ordered Ba₁.₅Sr₁.₅Ag₂ (Amm2, no. 38) by r2SCAN → plasma frequency 2.03 eV, rms Fermi velocity 2.88 ×10⁵ m/s, resistivity times mean free path 36.6 ×10⁻¹⁶ Ω m², lowest plasma frequency 1.85 eV, highest plasma frequency 2.12 eV, resistivity times mean free path along best axis 32.9 ×10⁻¹⁶ Ω m²
Ba3Pd4P4 (Pmmm) by r2SCAN → plasma frequency 3.12 eV, rms Fermi velocity 5.35 ×10⁵ m/s, resistivity times mean free path 28.7 ×10⁻¹⁶ Ω m², lowest plasma frequency 2.68 eV, highest plasma frequency 3.76 eV, resistivity times mean free path along best axis 20.2 ×10⁻¹⁶ Ω m²
La₆N₂Zn (I4/mmm, no. 139) by r2SCAN+rVV10 → plasma frequency 3.49 eV, rms Fermi velocity 3.69 ×10⁵ m/s, resistivity times mean free path 16.2 ×10⁻¹⁶ Ω m², lowest plasma frequency 3.00 eV, highest plasma frequency 3.70 eV, resistivity times mean free path along best axis 14.2 ×10⁻¹⁶ Ω m²
Ag₃Bi₂Pd₄ (P3̄m1, no. 164) by r2SCAN → plasma frequency 5.27 eV, rms Fermi velocity 7.73 ×10⁵ m/s, resistivity times mean free path 14.1 ×10⁻¹⁶ Ω m², lowest plasma frequency 4.23 eV, highest plasma frequency 5.72 eV, resistivity times mean free path along best axis 11.9 ×10⁻¹⁶ Ω m²
MoNi₉Sc₂ (P4/mmm, no. 123) by r2SCAN → plasma frequency 2.06 eV, rms Fermi velocity 2.49 ×10⁵ m/s, resistivity times mean free path 37.5 ×10⁻¹⁶ Ω m², lowest plasma frequency 1.00 eV, highest plasma frequency 2.43 eV, resistivity times mean free path along best axis 26.6 ×10⁻¹⁶ Ω m²
NiSb₅Ti₁₀ (I422, no. 97) by r2SCAN → plasma frequency 1.95 eV, rms Fermi velocity 1.95 ×10⁵ m/s, resistivity times mean free path 27.8 ×10⁻¹⁶ Ω m², lowest plasma frequency 1.36 eV, highest plasma frequency 2.77 eV, resistivity times mean free path along best axis 15.4 ×10⁻¹⁶ Ω m²
BaEuMnS3 (Cmcm) by r2SCAN+rVV10 → plasma frequency 0.49 eV, rms Fermi velocity 1.05 ×10⁵ m/s, resistivity times mean free path 281 ×10⁻¹⁶ Ω m², lowest plasma frequency 0.23 eV, highest plasma frequency 0.59 eV, resistivity times mean free path along best axis 157 ×10⁻¹⁶ Ω m²
InPdRhTi (I4̄m2, no. 119) by r2SCAN → plasma frequency 1.66 eV, rms Fermi velocity 2.72 ×10⁵ m/s, resistivity times mean free path 53.0 ×10⁻¹⁶ Ω m², lowest plasma frequency 1.43 eV, highest plasma frequency 2.03 eV, resistivity times mean free path along best axis 36.7 ×10⁻¹⁶ Ω m²
AlAu₄La₂Si₃ (P4̄m2, no. 115) by r2SCAN → plasma frequency 4.55 eV, rms Fermi velocity 7.15 ×10⁵ m/s, resistivity times mean free path 17.7 ×10⁻¹⁶ Ω m², lowest plasma frequency 3.49 eV, highest plasma frequency 4.99 eV, resistivity times mean free path along best axis 14.7 ×10⁻¹⁶ Ω m²
Ba2Sr3LaTe6 (C2/m) by r2SCAN+rVV10 → plasma frequency 2.14 eV, rms Fermi velocity 5.10 ×10⁵ m/s, resistivity times mean free path 56.0 ×10⁻¹⁶ Ω m², lowest plasma frequency 1.85 eV, highest plasma frequency 2.34 eV, resistivity times mean free path along best axis 48.3 ×10⁻¹⁶ Ω m²
Mg17GaAl11 (Cm) by r2SCAN → plasma frequency 4.22 eV, rms Fermi velocity 6.51 ×10⁵ m/s, resistivity times mean free path 19.8 ×10⁻¹⁶ Ω m², lowest plasma frequency 4.18 eV, highest plasma frequency 4.26 eV, resistivity times mean free path along best axis 19.5 ×10⁻¹⁶ Ω m²
EuLaRu₄Si₄ (P4/mmm, no. 123) by r2SCAN → plasma frequency 3.57 eV, rms Fermi velocity 3.78 ×10⁵ m/s, resistivity times mean free path 16.2 ×10⁻¹⁶ Ω m², lowest plasma frequency 3.14 eV, highest plasma frequency 4.30 eV, resistivity times mean free path along best axis 11.7 ×10⁻¹⁶ Ω m²
Pd₂SbTe₂ (P6₃/mmc, no. 194) by r2SCAN+rVV10 → plasma frequency 4.62 eV, rms Fermi velocity 6.70 ×10⁵ m/s, resistivity times mean free path 16.1 ×10⁻¹⁶ Ω m², lowest plasma frequency 4.56 eV, highest plasma frequency 4.74 eV, resistivity times mean free path along best axis 15.4 ×10⁻¹⁶ Ω m²
AgAlLaZn₂ (Imm2, no. 44) by r2SCAN → plasma frequency 4.97 eV, rms Fermi velocity 5.93 ×10⁵ m/s, resistivity times mean free path 12.8 ×10⁻¹⁶ Ω m², lowest plasma frequency 4.76 eV, highest plasma frequency 5.26 eV, resistivity times mean free path along best axis 12.2 ×10⁻¹⁶ Ω m²
MnNbP (P6̄2m, no. 189) by r2SCAN → plasma frequency 2.44 eV, rms Fermi velocity 2.66 ×10⁵ m/s, resistivity times mean free path 23.6 ×10⁻¹⁶ Ω m², lowest plasma frequency 2.21 eV, highest plasma frequency 2.84 eV, resistivity times mean free path along best axis 17.6 ×10⁻¹⁶ Ω m²
Ca₂LaOSn (P4/mmm, no. 123) by r2SCAN → plasma frequency 3.07 eV, rms Fermi velocity 3.83 ×10⁵ m/s, resistivity times mean free path 21.3 ×10⁻¹⁶ Ω m², lowest plasma frequency 3.02 eV, highest plasma frequency 3.17 eV, resistivity times mean free path along best axis 19.4 ×10⁻¹⁶ Ω m²
TiV2W2 (P21/m) by r2SCAN → plasma frequency 3.46 eV, rms Fermi velocity 2.55 ×10⁵ m/s, resistivity times mean free path 11.9 ×10⁻¹⁶ Ω m², lowest plasma frequency 3.30 eV, highest plasma frequency 3.68 eV, resistivity times mean free path along best axis 10.5 ×10⁻¹⁶ Ω m²
GaNi₂Sc₄Zn (R3̄m, no. 166) by r2SCAN → plasma frequency 4.64 eV, rms Fermi velocity 4.82 ×10⁵ m/s, resistivity times mean free path 11.2 ×10⁻¹⁶ Ω m², lowest plasma frequency 4.62 eV, highest plasma frequency 4.66 eV, resistivity times mean free path along best axis 11.2 ×10⁻¹⁶ Ω m²
ordered Sr₀.₅Ca₁.₅Au (Pmc2₁, no. 26) by r2SCAN → plasma frequency 2.72 eV, rms Fermi velocity 3.44 ×10⁵ m/s, resistivity times mean free path 24.6 ×10⁻¹⁶ Ω m², lowest plasma frequency 2.50 eV, highest plasma frequency 3.06 eV, resistivity times mean free path along best axis 21.2 ×10⁻¹⁶ Ω m²
Ca₂GeRh₃ (R3̄m, no. 166) by r2SCAN → plasma frequency 4.21 eV, rms Fermi velocity 5.04 ×10⁵ m/s, resistivity times mean free path 15.0 ×10⁻¹⁶ Ω m², lowest plasma frequency 3.75 eV, highest plasma frequency 5.00 eV, resistivity times mean free path along best axis 11.6 ×10⁻¹⁶ Ω m²
AlMn₈Nb₃ (Cm, no. 8) by r2SCAN → plasma frequency 1.47 eV, rms Fermi velocity 1.30 ×10⁵ m/s, resistivity times mean free path 32.9 ×10⁻¹⁶ Ω m², lowest plasma frequency 0.91 eV, highest plasma frequency 2.06 eV, resistivity times mean free path along best axis 18.2 ×10⁻¹⁶ Ω m²
ORh₂Y₆ (P2₁/c, no. 14) by r2SCAN → plasma frequency 1.58 eV, rms Fermi velocity 1.81 ×10⁵ m/s, resistivity times mean free path 38.8 ×10⁻¹⁶ Ω m², lowest plasma frequency 1.38 eV, highest plasma frequency 1.71 eV, resistivity times mean free path along best axis 34.4 ×10⁻¹⁶ Ω m²
ErHg (Pm3̄m, no. 221) by r2SCAN → plasma frequency 5.11 eV, rms Fermi velocity 6.35 ×10⁵ m/s, resistivity times mean free path 12.4 ×10⁻¹⁶ Ω m²
NaPdPu₂S₄ (Cmcm, no. 63) by r2SCAN → plasma frequency 1.00 eV, rms Fermi velocity 1.15 ×10⁵ m/s, resistivity times mean free path 74.0 ×10⁻¹⁶ Ω m², lowest plasma frequency 0.50 eV, highest plasma frequency 1.48 eV, resistivity times mean free path along best axis 33.8 ×10⁻¹⁶ Ω m²